Computed values

* monoclinic ZrO2 (P2_1/c, monoclinic), Nb substituting for Zr neighboring an O vacancy (Nb_Zr–V_O), charge -1, spin 1, on the O site with 4 Zr at a mean 2.21 Å, about C1 symmetry, nucleus: Zr with 7 O at 2.05 to 2.29 Å, 3.43 Å from the atom with the most spin: PBEsol on HSE06 geometries (remark: hardly checked against measurements for such a metal; the isotropic part is numerically unsure by about 3 MHz; the isotropic part lacks core polarization) isotropic ⁹¹Zr hyperfine coupling a -4.67 MHz
* ordered Hf0.5Zr0.5O2 (Pc, monoclinic), La substituting for Hf neighboring W substituting for Hf (La_Hf–W_Hf), polar orthorhombic phase, Hf and Zr in alternate (001) planes, charge -2, spin 3/2, about C1 symmetry, nucleus: Zr with 7 O at 2.05 to 2.31 Å, 3.46 Å from the atom with the most spin: r2SCAN on HSE06 geometries (remark: hardly checked against measurements for such a metal; the isotropic part is numerically unsure by about 3 MHz; the isotropic part lacks core polarization; in a test radical the isotropic part was over 25% off the all-electron value) isotropic ⁹¹Zr hyperfine coupling a -5.00 MHz